{"compound": "AlGe2HTe", "space_group": "P3m1, trigonal", "method": "r2SCAN+rVV10", "DOS effective mass of electrons mde [m_e]": 0.13, "lightest principal electron mass [m_e]": 0.06, "electron effective mass in the heaviest direction [m_e]": 0.69, "splitting between the lowest and next conduction bands at the conduction band minimum [eV]": 1.39, "hole DOS mass [m_e]": 1.86, "minimum eigenvalue of the hole effective-mass tensor [m_e]": 0.31}
{"compound": "rhombohedral GeTe", "method": "r2SCAN+D4", "DOS effective mass of electrons mde [m_e]": 0.87, "smallest vertical gap to the next band up among states near the conduction band edge [eV]": 0.21, "lightest principal electron mass [m_e]": 0.11, "electron effective mass in the heaviest direction [m_e]": 0.36, "splitting between the lowest and next conduction bands at the conduction band minimum [eV]": 0.28, "hole DOS mass [m_e]": 1.01}